amorphous SiO2 bearing 4.1 fluorine atoms per square nanometer, surface O atom (bonded to Si, and to Mo of the adsorbate; 0.1 Å above the adsorbate-free surface's top heavy atom) beside reacted MoOCl4 (split into Cl3MoO (on O) and Cl (on Si)), θ = 0.69 nm⁻² by r2SCAN+rVV10 (remark: one small patch, and a learned potential made the glass; the surface is metastable, as it has a lower form; other products may be lower) → bonded O–Si distance 1.61 angstrom, O–Mo(ads) bond length 1.88 angstrom